DFT results

Compound  Space group  Theory  Result
SnMgBaS4  Fdd2  r2SCAN+rVV10  electron effective mass me* along the c direction 0.58 mₑ; electron effective mass along a 0.89 mₑ; electron effective mass along [010] 0.90 mₑ
AlCr2V2  R-3m  r2SCAN  average net Bader charge per V atom 0.40 e; average net Bader charge per Cr atom -0.52 e; average net Bader charge per Al atom 0.25 e
calcium titanate (CaTiO3)  R-3c  r2SCAN  avg. Bader vol. (Ca) 11.6 Å³; avg. Bader vol. (Ti) 6.6 Å³; avg. Bader vol. (O) 12.6 Å³
VTi3  Fm-3m  r2SCAN  ΔHf -0.01 eV atom⁻¹
InK3As2  Ibam  HSE06  computed band gap 1.29 eV
NbKO2F2  P2_1/m  r2SCAN  effective mass of holes in the a direction 1.6 mₑ; effective mass of holes in the b direction 13 mₑ
VSrBaF6  P-31c  r2SCAN+U  density-of-states mass of conduction electrons 0.35 mₑ; effective density of states in the conduction band at 300 K 5.2e+18 per cm³; splitting between the lowest CB and the next like-spin CB 1.24 eV; separation between Ec↑ and Ec↓ 0.17 eV; hole density-of-states effective mass 37 mₑ; effective valence band density of states (300 K) 5.6e+21 per cm³
CsGeTaS5  P-1  r2SCAN+rVV10  elastic tensor component C45 -1.0 GPa; elastic tensor component C46 -0.4 GPa; elastic tensor component C56 -4.0 GPa
Sc5CS4  I4/m  r2SCAN  interband ε2 averaged over 800–2500 nm 6.3
AuAgBaGeSe4  C2  r2SCAN+rVV10  occupation n_4s per Ge atom 1.3; occupied Ge 4s band center relative to the valence band maximum -10.72 eV; occupation n_4p per Ge atom 2.3; occupation n_4p per Se atom 4.7; occupied Se 4p band center relative to the valence band maximum -3.62 eV
Gd3Ba3NaSi6O20  Ama2  r2SCAN  avg. Bader vol. (Na) 9.5 Å³; avg. Bader vol. (Ba) 24.8 Å³; avg. Bader vol. (Gd) 14.5 Å³; avg. Bader vol. (Si) 2.8 Å³; avg. Bader vol. (O) 16.8 Å³
CdC2O4·3H2O  P-1  r2SCAN+rVV10 shifted to the HSE06 gap  real part of the refractive index at 589 nm with the electric field 44° off the b axis 1.58; real part of the refractive index at 589 nm with the electric field 52° off the b axis 1.60; refractive index at 589 nm at 28° to the c axis 1.62
Sc2CSe  R-3m  r2SCAN  wavelength at the reflectance minimum 400 nm; dip reflectivity R_dip 31 %
NaP4N7  Pmn21  r2SCAN  average electron effective mass 1.30 mₑ
UNiNaS3  Cmcm  r2SCAN  μ0M 0.093 T; DOS spin polarization at EF 100 %
ZnMg2  I4/mcm  r2SCAN  width of the hyperbolic frequency range 0.00 eV; interband ε2 averaged over 800–2500 nm 61
Ga8Pd3Sr3  Immm  r2SCAN  plasma energy 3.53 eV; rms band velocity at the Fermi level 6.18 ×10⁵ m/s; interconnect figure of merit ρλ 25.5 ×10⁻¹⁶ Ω m²; minimum unscreened plasma frequency 3.24 eV; max. plasma freq. 4.00 eV; ρλ product along the best axis 18.3 ×10⁻¹⁶ Ω m²
Ag6CrSiO8  I41/amd  r2SCAN  occupation n_2p per O atom 4.9; mean energy of the filled oxygen 2p states measured from the Fermi level -4.25 eV
ZnBi2F11  Ibam  r2SCAN  average net Bader charge per Bi atom 2.82 e; average net Bader charge per Zn atom 1.60 e; average net Bader charge per F atom -0.66 e
CuBSe2  Pna2_1  r2SCAN  elastic tensor component C11 170 GPa; elastic tensor component C12 66.4 GPa; elastic tensor component C13 45.9 GPa; elastic tensor component C22 172 GPa; elastic tensor component C23 46.3 GPa; elastic tensor component C33 207 GPa
SnCdEu  P6_3mc  r2SCAN  interband part of Im ε(ω) at a photon energy of 0.5 eV 15; interband part of Im ε(ω) at a photon energy of 0.75 eV 15; interband part of Im ε(ω) at a photon energy of 1 eV 13; interband part of Im ε(ω) at a photon energy of 1.25 eV 11; interband part of Im ε(ω) at a photon energy of 1.5 eV 14; interband part of Im ε(ω) at a photon energy of 2 eV 34
SrGa3CmO7  Cmm2  r2SCAN  shortest Ga–O distance 1.79 angstrom; Cm–O nearest-neighbor distance 2.36 angstrom; shortest Sr–O distance 2.54 angstrom
GaBa2AsTe5  Cmc2_1  r2SCAN+rVV10  V/N 34.1 A^3/atom
AgTlRb2Br6  P2_1/c  r2SCAN+rVV10  shortest Ag–Br distance 2.74 angstrom; shortest Tl–Br distance 2.77 angstrom; shortest Rb–Br distance 3.43 angstrom
InY2N  Cmcm  r2SCAN  occupation n_4d per Y atom 1.8; mean energy of the filled yttrium 4d states measured from the Fermi level -2.47 eV; occupation n_5s per In atom 1.1; mean energy of the filled indium 5s states measured from the Fermi level -6.00 eV; occupation n_5p per In atom 2.2; mean energy of the filled indium 5p states measured from the Fermi level -2.47 eV
Mn8O10Cl3  P1  r2SCAN+U  average net Bader charge per Mn atom 1.77 e; average net Bader charge per O atom -1.19 e; average net Bader charge per Cl atom -0.75 e
AgSiF6  P-1  r2SCAN  absolute difference between majority- and minority-spin VBM energies 0.32 eV; absolute difference between majority- and minority-spin CBM energies 4.85 eV
V2GaN  P63/mmc  r2SCAN  electric field gradient Vzz at V 0.56 ×10²¹ V/m²; EFG asymmetry (V) 0.95; V quadrupolar coupling magnitude 0.707 MHz; position of the highest-frequency peak in the vanadium NQR spectrum 0.137 MHz; electric field gradient Vzz at Ga -13.6 ×10²¹ V/m²; EFG asymmetry (Ga) 0.09
Mg3PdAg2  P-3m1  r2SCAN  G 32.3 GPa; elastic modulus 85.5 GPa; Poisson coefficient 0.32; theoretical density 6.35 g/cm3; incompressibility K 80.2 GPa; elastic anisotropy index Aᵁ 2.4
Pd4Sc2GeSi  Amm2  r2SCAN  interband part of Im ε(ω) at a photon energy of 3 eV 13; interband part of Im ε(ω) at a photon energy of 5 eV 7.7
Ni4MnGe  C2/m  r2SCAN  elastic tensor component C46 -5.7 GPa
Ba2Mg5In3  P-4m2  r2SCAN  V/N 30.6 A^3/atom